Calculated properties

Crystal & Case & Functional & Remark & net Co gain per ALD cycle at a substrate temperature of 400 °C [atoms/nm²] & net Si gain per ALD cycle at a substrate temperature of 400 °C [atoms/nm²] \\
\hline
AB-type thermal ALD of CoSi$_{2}$ (A = CoCp(CO)2, B = SiH$_{3}$N(CH$_{3}$)$_{2}$) on mixed Co/Si-terminated CoSi$_{2}$(110) & doses: 10 Pa for 2 s then 100 Pa for 10 s, with 5 s purges & a mean-field microkinetic model on RPBE//rev-vdW-DF2 (worse than guessing on published processes) & this model missed its lab check; the precursor already loosens a ligand as it lands; the model has no sink for the precursor's carbon, so any that stays limits growth; no growth of CoSi2, with solid C favoured; that may be false, as this functional puts deposition too far uphill & 0.00 & 0.00 \\